Computed values

Compound & Symmetry & Method & Net magnetic moment [μB/atom] \\
\hline
GdSiO & C2/m & TASK & 0.00 \\